DFT results

At the PBE level, L12 NiFe3 (Pm-3m) shows an electronic density of states near the Fermi level (within about 0.2 eV) of 1.371 states/eV per atom, an average Fermi velocity of 2.516 10⁵ m/s, a spin polarisation of the electronic states near the Fermi level of 10.66 % and a largest on-site spin moment of 1.982 μB.
At the PBE+D3(BJ) level, CuSnO2 (copper tin oxide) (P4mm) shows an electronic density of states near the Fermi level (within about 0.2 eV) of 0.434 states/eV per atom and an average Fermi velocity of 3.305 10⁵ m/s.
At the PBEsol level, the (100) surface of Cu3Sn (Pmmn) (8.7 Å film) shows an electronic density of states near the Fermi level (within about 0.2 eV) of 0.335 states/eV per atom.
According to LDA, an atomically thin sheet of HfNbS4 (hafnium niobium sulfide) (P2/m) (number of layers: 2) has an electronic density of states near the Fermi level (within about 0.2 eV) of 0.409 states/eV per atom.
At the PBEsol level, the (111) surface of CuNi3 (Pm-3m) (4.0 Å film) shows an electronic density of states near the Fermi level (within about 0.2 eV) of 1.435 states/eV per atom, a spin polarisation of the electronic states near the Fermi level of -68.79 % and a largest on-site spin moment of 0.584 μB.
At the PBEsol level, the (311) facet of fcc Mg (film 6.8 angstroms in thickness) shows an electronic density of states near the Fermi level (within about 0.2 eV) of 0.529 states/eV per atom.
At the PBE level, an atomically thin sheet of 1T-TaS2 (number of layers: 5) shows an electronic density of states near the Fermi level (within about 0.2 eV) of 0.476 states/eV per atom.
At the r2SCAN level, the (100) surface of LiTiO2 (I41/amd) (4.1 Å film) shows an electronic density of states near the Fermi level (within about 0.2 eV) of 0.499 states/eV per atom.
According to AM05, B2 ScRu (Pm-3m) has an electronic density of states near the Fermi level (within about 0.2 eV) of 0.996 states/eV per atom.
At the PBE level, YTe (P63/mmc) shows an electronic density of states near the Fermi level (within about 0.2 eV) of 0.742 states/eV per atom.
At the PBE level, FeNiB2 (iron nickel boride) (P2_1/m) shows an electronic density of states near the Fermi level (within about 0.2 eV) of 0.387 states/eV per atom.
According to PBEsol, a (10-10) thin film of Ni-Cd-Sn compound NiCdSn2 (around 7 Å in thickness, indices relative to the ordered structure's axes) has an electronic density of states near the Fermi level (within about 0.2 eV) of 0.576 states/eV per atom.